Formula; Space group; Theory; Volume [Å³ per atom]
AgCaF5; P-1; r²SCAN; 14.6